First-principles data

Calculations on a two-dimensional structure of TiReS2Se2 with PBE (remark: doubtful) yield a work function of 5.66 eV. With PBE, we obtain for a sheet of MoReS4 a work function of 4.46 eV. Calculations on a sheet of Sn2Se3Te with PBE+D3(BJ) (remark: doubtful) yield a work function of 5.15 eV. Calculations on a two-dimensional structure of VWS2Se2 (+2% uniaxial strain in its plane, at right angles to a shortest lattice vector) with PBEsol (remark: doubtful) yield a work function of 5.78 eV. With PBEsol, we obtain for a sheet of LuTaS2Se2 (+0.5% biaxial strain in its plane) (remark: doubtful) a work function of 5.73 eV. With PBEsol, we obtain for a two-dimensional structure of GeInSbTe4 (remark: doubtful) a work function of 4.98 eV. Calculations on a two-dimensional structure of MoSnSe4 with PBEsol yield a work function of 5.19 eV. With PBE, we obtain for a two-dimensional structure of HfVS4 (+0.8% uniaxial strain in its plane, at right angles to a shortest lattice vector) a work function of 5.91 eV. Calculations on a two-dimensional structure of CuGeO2 with LDA (remark: doubtful) yield a work function of 5.20 eV. With r²SCAN, we obtain for a two-dimensional structure of LuLaTe6 (+1.5% biaxial strain in its plane) a work function of 5.25 eV. With PBEsol+SOC, we obtain for a two-dimensional structure of TiSnS3Se (+1% biaxial strain in its plane) (remark: doubtful) a work function of 5.92 eV. With PBEsol, we obtain for a two-dimensional structure of SrZrTe6 (-0.75% biaxial strain in its plane) (remark: doubtful) a work function of 4.31 eV. With r²SCAN, we obtain for a two-dimensional structure of V2MoReS8 (+3% uniaxial strain in its plane, at right angles to a shortest lattice vector) a work function of 5.91 eV. Calculations on a two-dimensional structure of VCrI6 with PBEsol yield a work function of 5.23 eV. Calculations on a sheet of TiSn2S3Se3 with WC (remark: doubtful) yield a work function of 5.97 eV. Calculations on a two-dimensional structure of NaC12 with PBEsol yield a work function of 3.59 eV.